Computed values

- tetragonal O5SiSr3 in P4/ncc: time-dependent r2SCAN main peak position of the TDDFT energy-loss function 32.3 eV
- tetragonal B2Os5SiTa2 in P4/mbm, gap: HSE06: r2SCAN, with independent particles thickness needed to block 193 nm light to OD 3 41 nm, film n at 193 nm 2.24, thin-film extinction coefficient (k) at λ = 193 nm 2.51
- Pr3GaTe2 in C2/m: r2SCAN+rVV10 bulk modulus B0 57 GPa
- MoAlSi in P3212: phonons alone in r2SCAN, at 300 K electron λ_mfp (300 K, r2SCAN) 4.4 nm